{"compound": "elementary step MoBr2* + H* → MoBr* + HBr* on Mo(110)", "method": "harmonic transition-state theory on r2SCAN+rVV10//rev-vdW-DF2", "remark": "the same calculation in rev-vdW-DF2 missed its lab check on barriers; probably too high; only an estimate, as no saddle converged", "200 °C forward rate constant per site at unit coverages, log10(k/s⁻¹)": -14.1, "300 °C forward rate constant per site at unit coverages, log10(k/s⁻¹)": -9.2, "400 °C forward rate constant per site at unit coverages, log10(k/s⁻¹)": -5.6}
{"compound": "the reaction AlH3Cl* → AlH2Cl* + H* on Ir(111)", "method": "harmonic transition-state theory on optB88-vdW//rev-vdW-DF2", "remark": "the same calculation in rev-vdW-DF2 missed its lab check on barriers; a bond is so stretched that an adsorbate may be little more than its pieces; no saddle was found on the path", "log10(kf/s⁻¹) at 200 °C": 11.8, "log10(kf/s⁻¹) at 300 °C": 12.1, "log10(kf/s⁻¹) at 400 °C": 12.3, "log10 of the reverse rate constant in s⁻¹ at 300 °C, per site at unit coverages": 11.9}
{"compound": "Al(C2H5)2Br* dissociation to Al(C2H5)Br* + C2H5* on Al3Ta(110)-Al", "method": "harmonic transition-state theory on rev-vdW-DF2", "remark": "this method missed its lab check on barriers; no saddle was found on the path", "log10(kf/s⁻¹) at 200 °C": 11.6, "log10(kf/s⁻¹) at 300 °C": 12.1, "log10(kf/s⁻¹) at 400 °C": 12.5, "log10 of the reverse rate constant in s⁻¹ at 300 °C, per site at unit coverages": 13.1, "log10 of the reactive sticking probability at 300 °C": 0.0}
{"compound": "reaction RuCp2* → Ru(Cp)* + (Cp)* on Ru(0001) precovered with 10.1 O per nm²", "system": "slab area 1.59 × 10⁻¹⁴ cm² per cell", "method": "harmonic transition-state theory on RPBE//rev-vdW-DF2", "remark": "includes a transfer of charge that depends on the cell, and is probably overstated; DFT didn't follow the whole path; may be too fast, as any rise to the separated fragments isn't counted", "log10(kf/s⁻¹) at 200 °C": -17.2, "log10(kf/s⁻¹) at 300 °C": -11.9, "log10(kf/s⁻¹) at 400 °C": -8.2}
{"compound": "AlH(CH3)2(a) → AlH(CH3)(a) + CH3(a), RhAl(110), Al/Rh termination", "method": "harmonic transition-state theory on RPBE//rev-vdW-DF2", "remark": "a bond is so stretched that an adsorbate may be little more than its pieces; only an estimate, as no saddle converged", "log10(kf/s⁻¹) at 200 °C": 7.9, "log10(kf/s⁻¹) at 300 °C": 8.6, "log10(kf/s⁻¹) at 400 °C": 9.1, "log10 of the reverse rate constant in s⁻¹ at 300 °C, per site at unit coverages": 8.6}
{"compound": "reaction Hacac* → acac* + H* on Ru/Si-terminated CsCl-type RuSi(110)", "system": "Hacac: acetylacetone (enol), acac: acetylacetonate", "method": "harmonic transition-state theory on r2SCAN+rVV10//rev-vdW-DF2", "remark": "the same calculation in rev-vdW-DF2 missed its lab check on barriers", "log10(kf/s⁻¹) at 200 °C": 8.8, "log10(kf/s⁻¹) at 300 °C": 9.8, "log10(kf/s⁻¹) at 400 °C": 10.6, "log10 of the reverse rate constant in s⁻¹ at 300 °C, per site at unit coverages": 6.1, "log10 of the reactive sticking probability at 300 °C": -1.9}
{"compound": "AlH2(CH2CHCH2)(a) → AlH2(a) + CH2CHCH2(a), NiAl(110), Al/Ni termination", "method": "harmonic transition-state theory on rev-vdW-DF2", "remark": "this method missed its lab check on barriers", "log10(kf/s⁻¹) at 200 °C": 6.5, "log10(kf/s⁻¹) at 300 °C": 7.4, "log10(kf/s⁻¹) at 400 °C": 8.1, "log10 of the reverse rate constant in s⁻¹ at 300 °C, per site at unit coverages": 9.8, "log10 of the reactive sticking probability at 300 °C": 0.0}
{"compound": "reaction Rh(acac)3* → Rh(CH3C(O)CHC(CH2)O)(acac)2* + H* on Rh(111) precovered with 1.3 acac per nm²", "system": "1.57 nm² cell, acac: acetylacetonate", "method": "harmonic transition-state theory on optB88-vdW//rev-vdW-DF2", "remark": "the same calculation in rev-vdW-DF2 missed its lab check on clean surfaces' barriers; may be too fast, as any rise to the separated fragments isn't counted", "log10(kf/s⁻¹) at 200 °C": 8.8, "log10(kf/s⁻¹) at 300 °C": 9.5, "log10(kf/s⁻¹) at 400 °C": 10.0}
{"compound": "splitting of surface-bound C2H2 into 2 surface-bound CH fragments on aluminum-terminated Al3Ti(110)", "method": "harmonic transition-state theory on RPBE//rev-vdW-DF2", "log10(kf/s⁻¹) at 200 °C": 5.9, "log10(kf/s⁻¹) at 300 °C": 7.2, "log10(kf/s⁻¹) at 400 °C": 8.2, "log10 of the reverse rate constant in s⁻¹ at 300 °C, per site at unit coverages": 8.9, "log10 of the reactive sticking probability at 300 °C": 0.0}
{"compound": "reaction Mo(C6H6)* → Mo(cyclo[CCHCHCHCHCH])* + H* on Mo/N-terminated β-Mo2N(001)", "method": "harmonic transition-state theory on optB88-vdW//rev-vdW-DF2", "remark": "the same calculation in rev-vdW-DF2 missed its lab check on barriers", "log10(kf/s⁻¹) at 200 °C": 4.7, "log10(kf/s⁻¹) at 300 °C": 6.0, "log10(kf/s⁻¹) at 400 °C": 6.9, "log10 of the reverse rate constant in s⁻¹ at 300 °C, per site at unit coverages": 7.0}
{"compound": "Hf(NH2)I* + H* → Hf(NH2)* + HI* step on the (100) surface of HfN with mixed Hf/N termination", "method": "harmonic transition-state theory on RPBE//rev-vdW-DF2", "remark": "the program warned about an electronic state; close to its periodic image, so may depend on the cell's size; freeing the products takes more than this barrier; probably too high; only an estimate, as no saddle converged; a reactant or product has no intact minimum", "200 °C forward rate constant per site at unit coverages, log10(k/s⁻¹)": -15.9, "300 °C forward rate constant per site at unit coverages, log10(k/s⁻¹)": -10.7, "400 °C forward rate constant per site at unit coverages, log10(k/s⁻¹)": -7.0}
{"compound": "the reaction WF6* + B* → WF5* + BF* on W(110)", "method": "harmonic transition-state theory on rev-vdW-DF2", "remark": "this method missed its lab check on barriers; an adsorbed state has a lower form, perhaps behind a barrier; DFT didn't follow the whole path", "200 °C forward rate constant per site at unit coverages, log10(k/s⁻¹)": 5.8, "300 °C forward rate constant per site at unit coverages, log10(k/s⁻¹)": 6.9, "400 °C forward rate constant per site at unit coverages, log10(k/s⁻¹)": 7.7}
{"compound": "H-loss step CH3NCCH2* → CH3NCCH* + H* on the ScSi(010) slab (Sc/Si-terminated, bulk cell edges c < a < b)", "method": "harmonic transition-state theory on rev-vdW-DF2", "remark": "this method missed its lab check on barriers", "log10(kf/s⁻¹) at 200 °C": 5.5, "log10(kf/s⁻¹) at 300 °C": 6.8, "log10(kf/s⁻¹) at 400 °C": 7.8, "log10 of the reverse rate constant in s⁻¹ at 300 °C, per site at unit coverages": 4.5, "log10 of the reactive sticking probability at 300 °C": 0.0}
{"compound": "reaction iPr-amd* → CH3CH(CH2)NC(CH3)NCH(CH3)CH3* + H* on Al-terminated θ-CuAl2(001)", "system": "iPr-amd: N,N'-diisopropylacetamidinate", "method": "harmonic transition-state theory on optB88-vdW//rev-vdW-DF2", "remark": "the same calculation in rev-vdW-DF2 missed its lab check on barriers", "log10(kf/s⁻¹) at 200 °C": -1.3, "log10(kf/s⁻¹) at 300 °C": 1.1, "log10(kf/s⁻¹) at 400 °C": 2.8, "log10 of the reverse rate constant in s⁻¹ at 300 °C, per site at unit coverages": 1.6}
{"compound": "reaction ScCl3* + Al* → ScCl2* + AlCl* on Al/Sc-terminated Al3Sc(111) precovered with 16.4 Al per nm²", "system": "slab area 1.16 × 10⁻¹⁴ cm² per cell", "method": "harmonic transition-state theory on rev-vdW-DF2", "remark": "this method missed its lab check on clean surfaces' barriers; the surface itself rearranges; the layer rearranges into a lower form than its reference; an adsorbed state may be short-lived; may be too fast, as any rise to the separated fragments isn't counted", "200 °C forward rate constant per site at unit coverages, log10(k/s⁻¹)": 5.6, "300 °C forward rate constant per site at unit coverages, log10(k/s⁻¹)": 6.9, "400 °C forward rate constant per site at unit coverages, log10(k/s⁻¹)": 7.8}
{"compound": "CCHCO* dissociation into CHC* and CO* on Co(0001)", "method": "harmonic transition-state theory on rev-vdW-DF2", "remark": "this method missed its lab check on barriers", "log10(kf/s⁻¹) at 200 °C": 8.7, "log10(kf/s⁻¹) at 300 °C": 9.6, "log10(kf/s⁻¹) at 400 °C": 10.2, "log10 of the reverse rate constant in s⁻¹ at 300 °C, per site at unit coverages": 1.2}
{"compound": "reaction Ti(CH3CH(CH3)OH)(CH3CH(CH3)O)(NH)* → Ti(CH3CH(CH3)O)(NH)* + CH3CH(CH3)OH* on N/Ti-terminated TiN(100)", "method": "harmonic transition-state theory on optB88-vdW//rev-vdW-DF2", "remark": "the same calculation in rev-vdW-DF2 missed its lab check on barriers", "log10(kf/s⁻¹) at 200 °C": 9.6, "log10(kf/s⁻¹) at 300 °C": 10.1, "log10(kf/s⁻¹) at 400 °C": 10.4}
{"compound": "SiF4* → SiF3* + F* on Si-terminated tetragonal MoSi2(112) with 14.5 F/nm² preadsorbed", "system": "slab area 1.24 × 10⁻¹⁴ cm² per cell", "method": "harmonic transition-state theory on RPBE//rev-vdW-DF2", "remark": "the surface itself rearranges; the layer rearranges into a lower form than its reference; the layer has a lower arrangement that the search missed; counts from the reactant's rearranged layer; the top may be too high, as its layer is in a higher form than the reactant's; may include a further rebuilding of the surface; only an estimate, as no saddle converged", "log10(kf/s⁻¹) at 200 °C": -34.0, "log10(kf/s⁻¹) at 300 °C": -26.2, "log10(kf/s⁻¹) at 400 °C": -20.8}
{"compound": "the reaction CH2NH* → CH2N* + H* on Si-terminated HfSi(210) (axes b < c < a)", "method": "harmonic transition-state theory on r2SCAN+rVV10//rev-vdW-DF2", "remark": "the same calculation in rev-vdW-DF2 missed its lab check on barriers", "log10(kf/s⁻¹) at 200 °C": 3.3, "log10(kf/s⁻¹) at 300 °C": 5.1, "log10(kf/s⁻¹) at 400 °C": 6.3, "log10 of the reverse rate constant in s⁻¹ at 300 °C, per site at unit coverages": 1.9, "log10 of the reactive sticking probability at 300 °C": 0.0}
{"compound": "reaction Al(acac)* → Al* + acac* on Al/Co-terminated CoAl(110)", "system": "acac: acetylacetonate", "method": "harmonic transition-state theory on RPBE//rev-vdW-DF2", "log10(kf/s⁻¹) at 200 °C": -14.3, "log10(kf/s⁻¹) at 300 °C": -9.7, "log10(kf/s⁻¹) at 400 °C": -6.4, "log10 of the reverse rate constant in s⁻¹ at 300 °C, per site at unit coverages": 10.0}
{"compound": "the reaction CH3C(O)CHCC* → CH2C(O)CHCC* + H* on Si-terminated CoSi2(111)", "method": "harmonic transition-state theory on optB88-vdW//rev-vdW-DF2", "remark": "the same calculation in rev-vdW-DF2 missed its lab check on barriers; the surface itself rearranges", "log10(kf/s⁻¹) at 200 °C": -1.3, "log10(kf/s⁻¹) at 300 °C": 1.0, "log10(kf/s⁻¹) at 400 °C": 2.7}
{"compound": "splitting of chemisorbed SiH3OCH(CH3)2 into adsorbed SiH2OCH(CH3)2 and a hydrogen adatom on Si-terminated C54-type TiSi2(111)", "method": "harmonic transition-state theory on r2SCAN+rVV10//rev-vdW-DF2", "remark": "the same calculation in rev-vdW-DF2 missed its lab check on barriers", "log10(kf/s⁻¹) at 200 °C": 11.5, "log10(kf/s⁻¹) at 300 °C": 11.6, "log10(kf/s⁻¹) at 400 °C": 11.7, "log10 of the reverse rate constant in s⁻¹ at 300 °C, per site at unit coverages": 7.4, "log10 of the reactive sticking probability at 300 °C": -0.2}
{"compound": "decomposition step of surface-bound cyclic C(CHCH2)CHCHCHCH to cyclic C(CHCH)CHCHCHCH plus adsorbed H on Ni(111)", "method": "harmonic transition-state theory on RPBE//rev-vdW-DF2", "log10(kf/s⁻¹) at 200 °C": 6.6, "log10(kf/s⁻¹) at 300 °C": 7.7, "log10(kf/s⁻¹) at 400 °C": 8.5, "log10 of the reverse rate constant in s⁻¹ at 300 °C, per site at unit coverages": 7.8}